Q: What does DFT (LDA) give for BaSnO<sub>3</sub> (perovskite) ((111)-oriented film under +2% biaxial strain, space group R-3c) (remark: not checked against measurements; functionals give different space groups)?
A: The elastic strain energy relative to the stress-free state is 50.8 meV per formula unit and the average in-plane normal stress (positive in tension) is 5.9 GPa.